Computed values

Calculations on a Zn atom (bonded to 5 O; 3.36 Å from the defect) at interstitial H (charge -1; as H on metal; nearest metals Zn at 1.7 Å, In at 1.9 Å, Zn at 2.6 Å, Zn at 3.4 Å and Ga at 3.4 Å) in non-crystalline InGaZnO4 with r²SCAN (remark: such values missed their lab check; a learned potential made the glass; usually not the lowest form at this charge) yield a ⁶⁷Zn quadrupole coupling C_Q (eQV_zz/h) of 5.1 MHz and an asymmetry parameter η of the electric field gradient tensor of 0.89.